When the process HF + Ge(OH)(GeH₃)₂(SiH₃) → GeF(OH)(GeH₃)₂ + SiH₄ in the aqueous phase (1 mol dm⁻³ in pure water, undissociated forms, no explicit solvent) is calculated with ωB97M-V/SMD//B3LYP-D4 (remark: checked against only a few measurements; the continuum hydrates HF too weakly), the Gibbs energy of reaction at 25 °C is -62.9 kJ/mol and the electronic energy of reaction is -54.0 kJ/mol.

When the process SiF₃(OSiH₃) + NH₂OH → SiF₃(ONH₂) + SiH₃(OH) in the aqueous phase (1 mol dm⁻³ in pure water, undissociated forms, no explicit solvent) is calculated with DLPNO-CCSD(T)/CBS//B3LYP-D4 plus ωB97M-V/SMD solvation (remark: checked against only a few measurements), the Gibbs energy of reaction at 25 °C is 20.9 kJ/mol.

When the aqueous reaction Si(OH)2(CH3)(OSi(OH)3) + H3PO4 → Si(OH)2(CH3)(OP(O)(OH)2) + Si(OH)4 (undissociated molecules at 1 mol/L in pure water, no explicit solvent) is calculated with LC-ωPBE-D3(BJ)/SMD//B3LYP-D4 (remark: checked against only a few measurements), the Gibbs energy of reaction at 25 °C is 4.0 kJ/mol.

We ran ωB97M-V/SMD//B3LYP-D4 on the aqueous reaction NH3 + Ge(OH)2(SiH3)2 → Ge(OH)2(NH2)(SiH3) + SiH4 (undissociated molecules at 1 mol/L in pure water, no explicit solvent) (remark: checked against only a few measurements) and found that its Gibbs energy of reaction at 25 °C is -13.7 kJ/mol and its electronic energy of reaction is -6.6 kJ/mol.

We ran PBE0-D3(BJ)/SMD//B3LYP-D4 on the process CH₃C(O)OOH + GeHF(GeH₃)₂ → CH₃COOH + GeF(OH)(GeH₃)₂ in the aqueous phase (1 mol dm⁻³ in pure water, undissociated forms, no explicit solvent) (remark: checked against only a few measurements) and found that its Gibbs energy of reaction at 25 °C is -371.6 kJ/mol.

When the aqueous reaction H3PO4 + H6O9Si3 (SMILES O[Si]1(O)O[Si](O)(O)O[Si](O)(O)O1) → Si(OH)2(OP(O)(OH)2)(OSi(OH)2(OSi(OH)3)) (1 mol dm⁻³ in pure water, undissociated forms, no explicit solvent) is calculated with PBE0-D3(BJ)/SMD//B3LYP-D4 (remark: checked against only a few measurements), the Gibbs energy of reaction at 25 °C is -1.2 kJ/mol.

We ran ωB97M-V/C-PCM//B3LYP-D4 on the process CH₃C(O)OOH + Si(OH)₃(SiH₂OH) → CH₃COOH + Si(OH)₃(OSiH₂OH) in the aqueous phase (1 mol dm⁻³ in pure water, undissociated forms, no explicit solvent) (remark: checked against only a few measurements) and found that its Gibbs energy of reaction at 25 °C is -586.2 kJ/mol.

When the process CH₃C(O)OOH + SiH(SiH₃)₂(OSiH₃) → CH₃COOH + Si(OH)(SiH₃)₂(OSiH₃) in the aqueous phase (1 mol dm⁻³ in pure water, undissociated forms, no explicit solvent) is calculated with r2SCAN-D4/SMD//B3LYP-D4 (remark: checked against only a few measurements), the Gibbs energy of reaction at 25 °C is -420.6 kJ/mol.

When the aqueous reaction H2O2 + H16OSi10 (SMILES O[SiH]1[SiH]2[SiH2][SiH]3[SiH2][SiH]([SiH2]2)[SiH2][SiH]1[SiH2]3) → H2O + H16O2Si10 (SMILES O[Si]1(O)[SiH]2[SiH2][SiH]3[SiH2][SiH]([SiH2]2)[SiH2][SiH]1[SiH2]3) (1 mol dm⁻³ in pure water, undissociated forms, no explicit solvent) is calculated with r2SCAN-D4/SMD//B3LYP-D4 (remark: checked against only a few measurements), the Gibbs energy of reaction at 25 °C is -428.2 kJ/mol.

We ran PBE0-D3(BJ)/SMD//B3LYP-D4 on the reaction of Sn(OH)₂(CH₃)(OSn(OH)₂(CH₃)) with H₂O₂ in water to yield Sn(OH)₃(CH₃) and Sn(OH)₂(CH₃)(OOH) (1 mol dm⁻³ in pure water, undissociated forms, no explicit solvent) (remark: checked against only a few measurements) and found that its Gibbs energy of reaction at 25 °C is 0.1 kJ/mol.

When the aqueous reaction HF + H6O10Si6 (SMILES O[Si]12O[SiH]3O[SiH]4O[SiH](O3)O[SiH](O[SiH](O4)O1)O2) → H7FO10Si6 (SMILES O[SiH]1O[SiH]2O[SiH](O1)O[SiH]1O[SiH](O2)O[Si](O)(F)O1) (1 mol dm⁻³ in pure water, undissociated forms, no explicit solvent) is calculated with ωB97M-V/SMD//B3LYP-D4 (remark: checked against only a few measurements; the continuum hydrates HF too weakly), the Gibbs energy of reaction at 25 °C is -13.9 kJ/mol and the electronic energy of reaction is -51.8 kJ/mol.

When the aqueous process that converts NH₂OH + Ga(OH)₂(OGa(OH)₂(H₂O))(H₂O) to Ga(OH)₂(ONH₂)(H₂O) + Ga(OH)₃(H₂O) (1 mol dm⁻³ in pure water, undissociated forms, no explicit solvent) is calculated with PBE0-D3(BJ)/SMD//B3LYP-D4 (remark: checked against only a few measurements), the Gibbs energy of reaction at 25 °C is 16.6 kJ/mol.

We ran r2SCAN-D4/SMD//B3LYP-D4 on the process CH₃C(O)OOH + SiH(OH)(SiH₃)(SnH₃) → CH₃COOH + Si(OH)₂(SiH₃)(SnH₃) in the aqueous phase (1 mol dm⁻³ in pure water, undissociated forms, no explicit solvent) (remark: checked against only a few measurements) and found that its Gibbs energy of reaction at 25 °C is -420.4 kJ/mol.

We ran ωB97M-V/C-PCM//B3LYP-D4 on the process SiF(CH₃)₂(OSiH₃) + H₂O → SiF(OH)(CH₃)₂ + SiH₃(OH) in the aqueous phase (1 mol dm⁻³ in pure water, undissociated forms, no explicit solvent) (remark: checked against only a few measurements) and found that its Gibbs energy of reaction at 25 °C is 5.5 kJ/mol.

When the reaction of Si(OH)₃(OAl(OH)₂(H₂O)) with HF in water to yield SiF(OH)₃ and Al(OH)₃(H₂O) (1 mol dm⁻³ in pure water, undissociated forms, no explicit solvent) is calculated with LC-ωPBE-D3(BJ)/SMD//B3LYP-D4 (remark: checked against only a few measurements; the continuum hydrates HF too weakly), the Gibbs energy of reaction at 25 °C is -15.2 kJ/mol.

When the reaction Si(NH₂)₃(NHSi(NH₂)₃) + H₂O → Si(NH₂)₄ + Si(OH)(NH₂)₃ in aqueous solution (1 mol dm⁻³ in pure water, undissociated forms, no explicit solvent) is calculated with DLPNO-CCSD(T)/CBS//B3LYP-D4 plus ωB97M-V/SMD solvation (remark: checked against only a few measurements), the Gibbs energy of reaction at 25 °C is -43.1 kJ/mol.

We ran LC-ωPBE-D3(BJ)/SMD//B3LYP-D4 on the reaction of Si(OH)₃(N(SiH₃)₂) with H₂O in water to yield Si(OH)₄ and SiH₃(NHSiH₃) (1 mol dm⁻³ in pure water, undissociated forms, no explicit solvent) (remark: checked against only a few measurements) and found that its Gibbs energy of reaction at 25 °C is -34.2 kJ/mol.

When the aqueous reaction HF + SiF(OH)2(NHSiH3) → SiH3(NH2) + SiF2(OH)2 (undissociated molecules at 1 mol/L in pure water, no explicit solvent) is calculated with LC-ωPBE-D3(BJ)/SMD//B3LYP-D4 (remark: checked against only a few measurements; the continuum hydrates HF too weakly), the Gibbs energy of reaction at 25 °C is -59.4 kJ/mol.

We ran ωB97M-V/C-PCM//B3LYP-D4 on the aqueous reaction between H₂O₂ and the [B(OH)₄]⁻ anion yielding H₂O and [B(OH)₃(OOH)]⁻ (1 mol dm⁻³ in pure water, undissociated forms, no explicit solvent) (remark: checked against only a few measurements) and found that its Gibbs energy of reaction at 25 °C is -16.3 kJ/mol.

When the aqueous process that converts HF + Sc(OH)₂(OSc(OH)₂(H₂O))(H₂O) to ScF(OH)₂(H₂O) + Sc(OH)₃(H₂O) (1 mol dm⁻³ in pure water, undissociated forms, no explicit solvent) is calculated with LC-ωPBE-D3(BJ)/SMD//B3LYP-D4 (remark: checked against only a few measurements; the continuum hydrates HF too weakly), the Gibbs energy of reaction at 25 °C is -29.9 kJ/mol.

We ran PBE0-D3(BJ)/SMD//B3LYP-D4 on the aqueous reaction C2H10O3Si3 (SMILES C[Si]1(C)O[SiH2]O[SiH2]O1) + HF → SiF(CH3)2(OSiH2OSiH2OH) (1 mol dm⁻³ in pure water, undissociated forms, no explicit solvent) (remark: checked against only a few measurements; the continuum hydrates HF too weakly) and found that its Gibbs energy of reaction at 25 °C is -23.0 kJ/mol.

When the aqueous reaction HF + SiF3(SnH3) → SiF4 + SnH4 (undissociated molecules at 1 mol/L in pure water, no explicit solvent) is calculated with ωB97M-V/SMD//B3LYP-D4 (remark: checked against only a few measurements; the continuum hydrates HF too weakly), the Gibbs energy of reaction at 25 °C is -107.1 kJ/mol and the electronic energy of reaction is -98.9 kJ/mol.

We ran ωB97M-V/C-PCM//B3LYP-D4 on the process CH₃C(O)OOH + SiH(SiH₃)(OSiH₃)₂ → CH₃COOH + Si(OH)(SiH₃)(OSiH₃)₂ in the aqueous phase (1 mol dm⁻³ in pure water, undissociated forms, no explicit solvent) (remark: checked against only a few measurements) and found that its Gibbs energy of reaction at 25 °C is -447.9 kJ/mol.

When the reaction of H₃PO₄ with Si(OH)₃(OP(O)(OH)₂) in aqueous solution to form P(O)(OH)₂(OP(O)(OH)₂) and Si(OH)₄ (1 mol dm⁻³ in pure water, undissociated forms, no explicit solvent) is calculated with r2SCAN-D4/SMD//B3LYP-D4 (remark: checked against only a few measurements), the Gibbs energy of reaction at 25 °C is 18.6 kJ/mol.